HSE06 hybrid DFT run on β-silicon nitride, Cd-on-Si substitution (Cd_Si), net magnetization 1 μB (q = -1), 0 μB (q = -2) finished: mass-weighted displacement ΔQ between charge states -1 and -2 = 1.36 amu^½ Å, largest atom displacement on changing charge state, -1/-2 = 0.09 angstrom
r2SCAN meta-GGA run on 4H-silicon carbide, Ag-on-Si substitution (Ag_Si), at the h site of Si, total magnetic moment 2 μ_B for q = -1 and 1 μ_B for q = -2 (remark: the spin is unsure) finished: mass-weighted displacement ΔQ between charge states -1 and -2 = 0.67 amu^½ Å, largest atom displacement on changing charge state, -1/-2 = 0.04 angstrom
HISS run on alpha-quartz silica, Cd-on-Si substitution (Cd_Si), net magnetization 0 μB (q = 0), 1 μB (q = -1) (remark: it has rearranged away from the named sites) finished: mass-weighted displacement ΔQ between charge states 0 and -1 = 16.26 amu^½ Å, largest atom displacement on changing charge state, 0/-1 = 1.74 angstrom
r2SCAN meta-GGA run on ferroelectric orthorhombic hafnium oxide, O vacancy defect (Vac_O), O site with Hf coordination number 4 and average bond distance 2.18 Å, supercell moment 1 μB for charge +1, 0 μB for charge 0, metastable atomic arrangement for charge +1 finished: mass-weighted displacement ΔQ between charge states +1 and 0 = 3.14 amu^½ Å, largest atom displacement on changing charge state, +1/0 = 0.11 angstrom
HSE06 hybrid DFT run on corundum (alumina), O vacancy defect (Vac_O), net magnetization 1 μB (q = +1), 0 μB (q = 0) finished: mass-weighted displacement ΔQ between charge states +1 and 0 = 1.91 amu^½ Å, largest atom displacement on changing charge state, +1/0 = 0.22 angstrom
DD-r2SCAN run on diamond cubic silicon (space group Fd-3m, cubic), vanadium interstitial, net magnetization 4 μB (q = +1), 5 μB (q = 0) (remark: the spin is unsure; this level is far from its measurements) finished: mass-weighted displacement ΔQ between charge states +1 and 0 = 0.48 amu^½ Å, largest atom displacement on changing charge state, +1/0 = 0.03 angstrom
HSE06 hybrid DFT run on cubic diamond (carbon), substitutional Ni atom (Ni_C), net magnetization 2 μB (q = 0), 3 μB (q = -1) (remark: the spin is unsure) finished: mass-weighted displacement ΔQ between charge states 0 and -1 = 0.84 amu^½ Å, largest atom displacement on changing charge state, 0/-1 = 0.09 angstrom
HSE06 hybrid DFT run on w-aluminum nitride, Ge-on-N substitution (Ge_N), net magnetization 2 μB (q = +1), 1 μB (q = 0) finished: mass-weighted displacement ΔQ between charge states +1 and 0 = 1.70 amu^½ Å, largest atom displacement on changing charge state, +1/0 = 0.22 angstrom
r2SCAN meta-GGA run on wurtzite gallium nitride, complex of a B-on-Ga substitution and a Ga vacancy defect (B_Ga–Vac_Ga), M_tot = 1 μ_B at q = +2, M_tot = 0 μ_B at q = +1, metastable state at q = +1 (remark: the same atoms are lower as another defect; the spin is unsure; may be a broken-symmetry spin state; one charge would lose its carrier to a band) finished: mass-weighted displacement ΔQ between charge states +2 and +1 = 1.77 amu^½ Å, largest atom displacement on changing charge state, +2/+1 = 0.20 angstrom
HISS run on Si2N2O (space group Cmc21), vacancy of O, net spin 1 μB at charge -1 and 0 μB at charge -2 finished: mass-weighted displacement ΔQ between charge states -1 and -2 = 2.58 amu^½ Å, largest atom displacement on changing charge state, -1/-2 = 0.29 angstrom